Cs2Co2Mo3O12 in P2_12_12_1, #19; HSE06; maximum magnitude of the atomic-sphere moment μ(Co): 2.64 Bohr magnetons
Ru2Ir in C2/m, #12; r2SCAN; mean imaginary dielectric constant ε₂ due to interband transitions at wavelengths of 800 to 2500 nm: 46
YPO4 in P21/c; r2SCAN; m_e*: 1.80 m_0
Ba4SbIBr2 in P2/m; r2SCAN+rVV10; N(E_F) with SOC: 0.45 per eV per atom
RhPt6Ag in P4/mmm, #123; r2SCAN; imaginary dielectric function ε_2 (interband only) at 0.5 eV: 106; imaginary dielectric function ε_2 (interband only) at 0.75 eV: 94; imaginary dielectric function ε_2 (interband only) at 1 eV: 88; imaginary dielectric function ε_2 (interband only) at 1.25 eV: 57; imaginary dielectric function ε_2 (interband only) at 1.5 eV: 37; imaginary dielectric function ε_2 (interband only) at 2 eV: 24
CuNbO3 in R-3, #148; r2SCAN (remark: elastically unstable); density: 5.97 g cm⁻³
Cr4AsP3 in Pmm2; r2SCAN (remark: metallic, and in good metals electrons carry most of the heat); ratio of bulk to shear moduli (K/G): 1.49; longitudinal speed of sound: 6.24 km s⁻¹; transverse acoustic velocity: 3.71 km s⁻¹; average acoustic velocity: 4.11 km s⁻¹; θ_D: 496 K; minimum phonon thermal conductivity: 1.2 W/m·K
V6Cr2Al in C2/m, #12; r2SCAN; worst-axis ρ_0λ: 29.0 ×10⁻¹⁶ Ω m²
SrRh2O4 in Pnma, #62; r2SCAN; m_e*: 1.10 m_0
KGaGeTe3 in Cmcm, #63; r2SCAN+rVV10; DOS-weighted average of E − E_F over occupied Ge 4s states: -6.97 eV; n(Ge 4p) per atom summed over filled states: 2.0; n(Te 5s) per atom summed over filled states: 1.7; DOS-weighted average of E − E_F over occupied Te 5s states: -11.09 eV; n(Te 5p) per atom summed over filled states: 4.4; DOS-weighted average of E − E_F over occupied Te 5p states: -2.58 eV
Ti3AsN2 in P63/mmc; r2SCAN; free-carrier plasma energy without interband screening: 4.52 eV; lowest unscreened intraband plasma energy over electric-field directions: 4.26 eV; energy of the lowest plasmon mode: 16.61 eV; quasi-static Q_LSPR (−ε_1/ε_2) at 633 nm: 0.69; absorptance averaged over the solar spectrum in the opaque limit: 33 %; visible light transmission (VLT) through a 10 nm film: 26 %
Zr3NiCuAuAl3 in P-6, #174; r2SCAN; volume-normalised absorption cross-section of a small spherical particle in water over 400–700 nm: 15 μm²/μm³; volume-normalised absorption cross-section of a small spherical particle in water over 700–1350 nm: 4.8 μm²/μm³
La3Au9In2 in Immm, #71; r2SCAN; n(La 5d) per atom summed over filled states: 2.1; DOS-weighted average of E − E_F over occupied La 5d states: -2.84 eV; n(La 4f) per atom summed over filled states: 0.2; DOS-weighted average of E − E_F over occupied La 4f states: -2.19 eV; n(Au 5d) per atom summed over filled states: 9.6; DOS-weighted average of E − E_F over occupied Au 5d states: -4.67 eV
Rh2PdSn4 in R-3m; r2SCAN; ⟨V_Bader⟩(Rh): 20.2 Å3; ⟨V_Bader⟩(Pd): 20.1 Å3; ⟨V_Bader⟩(Sn): 20.5 Å3
Cr3GeN in Cmcm, #63; r2SCAN; heat of formation: -0.33 eV atom⁻¹
KNa2InCl6 in R3; r2SCAN+rVV10; mean atomic volume: 26.4 Å³/atom
Ti4VN4 in I4/m, #87; r2SCAN; width of the hyperbolic frequency range: 0.00 eV; mean imaginary dielectric constant ε₂ due to interband transitions at wavelengths of 800 to 2500 nm: 43
ordered Ta0.5Nb2.5Pt in P-4m2, #115; r2SCAN; shear modulus: 92.1 GPa; modulus of elasticity: 242 GPa; Poisson's ratio (μ): 0.32; density: 12.4 g cm⁻³; bulk modulus B: 220 GPa; A_U: 0.66
LuFe4Cm3O12 in Pm, #6; r2SCAN+U; ⟨V_Bader⟩(Lu): 11.9 Å3; ⟨V_Bader⟩(Fe): 7.4 Å3; average Bader volume of Cm: 16.1 Å3; ⟨V_Bader⟩(O): 11.9 Å3
YPdGa6 in P4/mmm; r2SCAN; yttrium 4d density of states at the Fermi energy per eV per yttrium atom: 0.38; palladium 4d density of states at the Fermi energy per eV per palladium atom: 0.11; gallium 4s density of states at the Fermi energy per eV per gallium atom: 0.071; gallium 4p density of states at the Fermi energy per eV per gallium atom: 0.19
AuAl in P2_1/m, #11; r2SCAN; real part of the dielectric function at 633 nm: -0.74; imaginary part of the dielectric function at 633 nm: 26
MnPd9Al2 in P4/mmm, #123; r2SCAN; shear modulus: 51.0 GPa; modulus of elasticity: 139 GPa; Poisson's ratio (μ): 0.37; density: 10.1 g cm⁻³; bulk modulus B: 175 GPa; A_U: 2.1
TlClO4 in Pnma, #62; r2SCAN shifted to the HSE06 gap; long-wavelength refractive index: 1.73; high-frequency dielectric constant: 3.01; index of refraction n for 589 nm light: 1.76; zero-frequency electronic birefringence Δn(0): 0.007; birefringence at 589 nm: 0.008; Abbe number V_d: 46 [experiment: refractive index 1.6542 (orthorhombic, at 589 nm, greatest principal value)]
FeRh2Al8 in Immm, #71; r2SCAN; heat of formation: -0.55 eV atom⁻¹
CaTa2Ir2 in I4/mmm; r2SCAN (remark: metallic, and in good metals electrons carry most of the heat); ratio of bulk to shear moduli (K/G): 2.75; longitudinal speed of sound: 4.36 km s⁻¹; transverse acoustic velocity: 2.16 km s⁻¹; average acoustic velocity: 2.42 km s⁻¹; θ_D: 263 K; minimum phonon thermal conductivity: 0.64 W/m·K
LaNi2Si2N in I4/mmm, #139; r2SCAN; ⟨V_Bader⟩(La): 20.0 Å3; ⟨V_Bader⟩(Ni): 14.4 Å3; ⟨V_Bader⟩(Si): 11.6 Å3; ⟨V_Bader⟩(N): 14.3 Å3
Sc4MgRhIr2 in R-3m, #166; r2SCAN; mean atomic volume: 17.5 Å³/atom
NiRuSbO6 in P-31c, #163; r2SCAN+U shifted to the HSE06 gap; refractive index for 589 nm light polarised normal to the c axis: 2.92; refractive index n_c at 589 nm: 2.62
C10H8CoN8O2 in P-1; r2SCAN+rVV10; m_e* at 21° from [1−1−1]: 1.8 m_0; m_e* at 13° from [01−1]: 5.0 m_0; m_e* at 18° from [110]: 26 m_0
K2AuInI6 in R3; r2SCAN+rVV10; ⟨V_Bader⟩(K): 23.7 Å3; ⟨V_Bader⟩(Au): 31.2 Å3; ⟨V_Bader⟩(In): 18.2 Å3; ⟨V_Bader⟩(I): 48.9 Å3
C18H34N4NiO14 in P-1, #2; r2SCAN+rVV10 shifted to the HSE06 gap; long-wavelength refractive index: 1.64; high-frequency dielectric constant: 2.69; index of refraction n for 589 nm light: 1.67; zero-frequency electronic birefringence Δn(0): 0.279; birefringence at 589 nm: 0.309; Abbe number V_d: 32
SrMgB2O5 in P2_1/c, #14; r2SCAN shifted to the HSE06 gap; long-wavelength refractive index: 1.64; high-frequency dielectric constant: 2.70; index of refraction n for 589 nm light: 1.66; zero-frequency electronic birefringence Δn(0): 0.059; birefringence at 589 nm: 0.061; Abbe number V_d: 71